Computed values

## freestanding (1̄11)-oriented monoclinic HfO₂ (P21/c) thin film with a thickness of 6 cation layers, with 2 H2O taken up on each face, doped with 1 La for Hf and 1 interstitial H per 44 Å² cell, dopants in the middle layers
PBEsol on r2SCAN+rVV10 geometries results
remark: not checked against measurements
energy of solution of hexagonal La₂O₃ with uptake of H₂O and formation of monoclinic HfO₂: 0.901 eV per La

## transition state of the gas-phase protolysis Ni(Me-amd)2 + HCOOH → Ni(Me-amd)(HCOO) + HMe-amd, singlet path; HMe-amd: N,N'-dimethylacetamidine, Me-amd: N,N'-dimethylacetamidinate
ωB97X-D3(BJ) results
remark: spin-contaminated
d(H–N) of the forming bond: 1.07 Å
Mayer's bond order for the nascent hydrogen-nitrogen bond: 0.77

## gas-phase dissociative ionization e⁻ + TiCl3(dmp) → TiCl3 + dmp⁺ (rearranged) + 2 e⁻, dmp: 3-dimethylaminopropyl
r2SCAN-D4//ωB97X-D3(BJ) results
remark: not checked against measurements
thermochemical threshold Eth(0 K): 7.90 eV

## In-Zn-O in the amorphous phase (In:Zn at. ratio 1:5), O atom (bonded to 1 In and 3 Zn; 3.10 Å from the defect) at interstitial H (charge -1; as H on metal; nearest metals In at 1.8 Å, Zn at 1.8 Å, Zn at 2.8 Å, Zn at 2.9 Å and Zn at 3.0 Å)
r2SCAN results
remark: not checked against measurements; a learned potential made the glass; usually not the lowest form at this charge; without the cell's charged background, about 0.2 eV higher per unit of positive charge; with the core hole its sign may differ
initial-state chemical shift of the O 1s binding energy from its mean in the defect-free film: -0.26 eV
ΔEB(O 1s, initial state) with respect to the same site in the defect-free cell: -0.29 eV

## (0001)-oriented hexagonal La₂O₃ with a hydroxylated surface carrying 10.0 OH sites per nm², C atom (in C7H12NOZr; bonded to 3 H and N; one of 2 alike) of the adsorbed product of the step O-Zr(C5H5)(NMe2)2* + H2O → O-Zr(C5H5)(NMe2)(OH)* + HNMe2 (earlier: ZrCp(NMe2)3 binds at O-H and loses NMe2 as HNMe2), surface coverage 0.83 nm⁻²
r2SCAN ΔSCF on r2SCAN+rVV10 geometries results
remark: not checked against measurements; one of several forms of this termination; the surface is metastable, as it has a lower form; the product may have lower forms
initial-state part of the C 1s shift (relative to C bonded to 3 H and N in gaseous ZrCp(NMe2)3): -0.71 eV

## In-Ga-O in the amorphous phase (In:Ga at. ratio 2:1), O atom (neighbours In at 2.08 Å (which has 6 O), In at 2.12 Å (6 O), In at 2.19 Å (6 O)), melt-quench model no. 8, without defects, 1 eV smearing, energy calibration from the experimental ZnO peak position
r2SCAN with a full core hole results
remark: not checked against measurements; a learned potential made the glass
O K-edge XAS peak cross-section (1st of 3 peaks): 1.02 Mb
peak absorption cross section at the oxygen K edge (2nd peak out of 3): 0.84 Mb
O K-edge NEXAFS cross section at the 3rd of 3 maxima: 0.41 Mb

## cubic Y2O3 (Ia-3), In migration by the vacancy mechanism, path: the lowest for long-range travel, on Y's site, paired with a vacancy of Y, charge -3
HSE06 results
remark: not checked against measurements
migration energy barrier: 2.47 eV

## oxygen vacancy (V_O) close to the interface between amorphous La₂O₃ and amorphous SiO₂, 1.2 Å into the amorphous SiO2 from interface 1, total charge 0, reaction: Si-Si + H2 → Si-H + H-Si
HISS results
remark: one path at one site in one model; may include a change elsewhere in the stack; not checked against measurements
EIS − E(site⁰) − E(H₂, gas): 0.09 eV
energy of the transition state with respect to the neutral site plus free H₂: 2.40 eV
final-state energy relative to the isolated neutral site and gas-phase H₂: -0.56 eV

## gaseous W(CO)3(NH3), name: amminetricarbonyltungsten
binary-encounter-Bethe (BEB) theory on G0W0 levels//ωB97X-D3(BJ) results
remark: not checked against measurements
total electron-impact ionization cross section at 50 eV: 19.3 Å²
total electron-impact ionization cross section at 70 eV: 20.5 Å²
total electron-impact ionization cross section at 100 eV: 20.1 Å²
total electron-impact ionization cross section at 200 eV: 16.4 Å²
total electron-impact ionization cross section at 500 eV: 9.83 Å²
total electron-impact ionization cross section at 1000 eV: 6.01 Å²

## hydroxylated rutile-phase SnO₂(110) bearing 4.7 terminal and 4.7 bridging OH groups per nm², reaction O-SnCl3* + H2O → O-SnCl2(OH)* + HCl (co-reactant's ligand exchange; following O-H* + SnCl4 → O-SnCl3* + HCl; the grafted Sn is bonded to one O and one OH of the surface), in-plane supercell area 1.29 nm²
ωB97M-V//r2SCAN+rVV10 results
remark: r2SCAN+rVV10 missed its lab check on barriers; sensitive to the slab's thickness
activation barrier relative to the adsorbed state: 1.14 eV
ΔETS with reactants at infinite separation as reference: 0.46 eV
energy barrier of the reverse surface reaction, from adsorbed products: 0.25 eV
overall barrier height, largest energy difference between any state and a later, higher one, counting desorption: 1.22 eV

## antipolar o-HfO₂ (Pbca) with 6.25% Sc cation substitution compensated by 1.56% vacancies on the O sublattice, epitaxially strained to the (001) plane of the polar phase at 0% biaxial strain, in its own lowest-energy orientation, single Hf₃₀Sc₂O₆₃ SQS
PBEsol results
remark: not checked against measurements
smallest of the three pseudocubic lattice parameters: 5.017 Å
intermediate pseudocubic lattice parameter: 5.045 Å
largest of the three pseudocubic cell lengths: 5.221 Å

## RhH(CO)₄* → Rh(CO)₄* + H* on Rh(111) precovered with 6.0 CO/nm², slab cell with a surface area of 1.01 nm²
r2SCAN+rVV10//rev-vdW-DF2 results
remark: the same calculation in rev-vdW-DF2 missed its lab check on clean surfaces' barriers; the layer rearranges into a higher form than its reference, and a lower one may exist; the clean surface was searched harder than the layer; the slab's lower magnetic state isn't used; it binds differently on the clean surface; the clean surface's value is doubtful
ETS(covered) − ETS(clean), both relative to the gas phase: 0.59 eV

## Hf(CH₃O)(CH₃)* dissociation into Hf(CH₃O)* and CH₃* on the Hf/N-terminated HfN(100) surface
harmonic transition-state theory on optB88-vdW//rev-vdW-DF2 results
remark: the same calculation in rev-vdW-DF2 missed its lab check on barriers
log10 of the forward rate coefficient in s⁻¹ at 200 °C: -2.3
log10 of the forward rate coefficient in s⁻¹ at 300 °C: 0.3
log10 of the forward rate coefficient in s⁻¹ at 400 °C: 2.2
lg(k_rev/s⁻¹) at 300 °C, site-normalised, unit coverages: 7.7

## outward diffusion of O at the Si-terminated tetragonal MoSi2(112) surface, the most weakly bound atom of an adsorbed layer of 9.7 O atoms/nm² (8 per cell), with the others left on the surface, from its most stable site up to 2.15 Å deep to that on the surface
RPBE + harmonic transition-state theory on rescaled rev-vdW-DF2 geometries and vibrations results
remark: not checked against measurements; the layer reconstructs the surface, and other reconstructions may be lower; a whole plane shifted sideways, so it may depend on the slab's size; metastable, as a structure with a displaced host atom lies over 1 eV lower
decimal logarithm of the rate constant k in reciprocal seconds at 200 °C: 9.9
decimal logarithm of the rate constant k in reciprocal seconds at 300 °C: 10.4
decimal logarithm of the rate constant k in reciprocal seconds at 400 °C: 10.8

## gaseous Al(NMe2)3, name: tris(dimethylamido)aluminium
G0W0@ωB97X-D3(BJ)//ωB97X-D3(BJ) results
remark: not checked against measurements
EB of occupied level 8 (numbered from the HOMO, degenerate levels grouped): 15.7 eV
EB of occupied level 9 (numbered from the HOMO, degenerate levels grouped): 16.5 eV
EB of occupied level 10 (numbered from the HOMO, degenerate levels grouped): 20.0 eV
EB of occupied level 11 (numbered from the HOMO, degenerate levels grouped): 22.6 eV
EB of occupied level 12 (numbered from the HOMO, degenerate levels grouped): 27.1 eV

## adsorbed Fe cluster of size n = 5 on an isolated MoS₂ monolayer with a 1/16 fraction of S vacancies in its top S plane, most stable of the structures adsorbed flat
r2SCAN+rVV10 results
remark: the flat form isn't level
minimum intra-cluster Fe-Fe bond length: 2.28 Å
shortest interatomic distance to S in the surface: 2.15 Å
total Bader charge of the cluster: 1.84 e
net spin magnetization of the cluster by Hirshfeld partitioning: 15.0 Bohr magnetons
adhesion energy relative to the free cluster frozen in its supported geometry (positive = bound): 6.81 eV

## amorphous Ta2O5, reaction Ta-O + H2S → Ta-SH + H-O of one molecule with one Ta-O bond, at one 1.94 Å bond picked for a low product, with the attacked Ta bonded to 6 O, and the leaving O to 2 Ta at an angle of 133° to the bond
PBE0-D3(BJ) on r2SCAN+rVV10 geometries results
remark: not checked against measurements; a learned potential made the glass; other bonds change too; the search is unsure in glasses with a metal
pre-reactive complex energy relative to the separated reactants (free molecule and empty glass): 0.12 eV

## gas-phase ligand exchange between MoO₂F₂ and SiH(CH₃)₃ to form MoH(O)₂F and SiF(CH₃)₃
PBE0-D3(BJ)//ωB97X-D3(BJ) results
remark: not checked against measurements
ΔH‡(298 K) relative to separated reactants on the singlet surface: 39.9 kJ mol⁻¹

## wurtzite ZnO (P63mc), C on O's site, charge +3, 1 unpaired electron, C relaxed off the site, like an interstitial beside a vacancy, no free-carrier scattering, averaged over directions
HSE06 (partly with r2SCAN force constants) + T-matrix and Boltzmann transport results
remark: the same calculation in r2SCAN missed its lab check on dopants that give free carriers; the defect's scattering is probably a little low; leaves out scattering by the defect's spin or reorientation; rough, as an atom is too loosely held to be harmonic
kL (300 K, defect conc. 1e17 cm⁻³): 53.7 W m-1 K-1
κ_lat(300 K) at a defect concentration of 1×10¹⁸ cm⁻³: 50.4 W m-1 K-1
phonon thermal conductivity at 300 K and a defect density of 1 × 10¹⁹ cm⁻³: 35.6 W m-1 K-1
lattice contribution to the thermal conductivity at 300 K with 1 × 10²⁰ defects per cm³: 13.9 W m-1 K-1
lattice thermal conductivity at 300 K for a defect concentration of 1 × 10²¹ cm⁻³: 3.27 W m-1 K-1

## amorphous SiO2 with one OH group to six Si (modelled as Si36O75H6), reaction Si-O + H2S → Si-SH + H-O of one molecule with one Si-O bond, at one 1.61 Å bond picked as typical, with the attacked Si bonded to 4 O, and the leaving O to 2 Si at an angle of 156° to the bond, with the molecule beside it, before it reacts
r2SCAN+rVV10 results
remark: the glass is a bond-switching model
Bader charge on Si at the site of attack: 3.27 e
Bader charge q(O) of the leaving atom: -1.64 e
q_Bader(S of the molecule): 0.09 e
atoms-in-molecules (AIM) net charge of the transferred hydrogen: -0.03 e

## aqueous cleavage of the Si-H bond of SiH-H on an edge of a ten-atom cage cut from silicon and capped with H, as on a (100) face (a cluster model of silicon) by HF with H3O⁺, direct mechanism with no adduct intermediate, 3 additional explicit waters, preformed etchant complex at 1 mol/L
ωB97M-V/SMD//B3LYP-D4 results
remark: this method missed its lab check
overall free-energy barrier ΔG‡ (25 °C, largest climb from the reactants or any earlier minimum): 98.7 kJ mol⁻¹
log10(k_Eyring/s⁻¹) per bond at 25 °C with 1 mol/L pre-associated etchant: -4.5

## TaBr₅ on Si-terminated TaSi₂(101̄2) with a preadsorbed CH₃ density of 6.5 × 10¹⁴ cm⁻², slab cell with a surface area of 1.53 nm²
r2SCAN+rVV10//rev-vdW-DF2 results
remark: the same calculation in rev-vdW-DF2 missed its lab check on clean surfaces; the surface itself rearranges
Ead (negative = bound): -0.93 eV

## beta-Si₃N₄, Tc substitutional on Si, charge -2, spin 1/2, about C1 symmetry, nucleus: Si with 4 N at 1.65 to 1.78 Å, 2.6 Å from the atom with the most spin
HSE06 results
Voronoi atomic spin population ρ: -0.005 electrons
s contribution to the site's PAW-sphere spin magnetisation: 0.001 electrons
site-projected net spin of p character (PAW sphere): -0.001 electrons
d-projected spin magnetization within the atom's PAW sphere: -0.002 electrons

## regular Hf atom (as a self-trapping site) near the interface of HfO2/nitrided SiO2 on Si(001), 3.3 Å from the second SiO₂/HfO₂ interface, numbered 3, into amorphous HfO₂, 5 O bonded
HISS results
remark: one site in one model; shallow levels aren't counted
defect charge stable across the Si bandgap: 0.00 e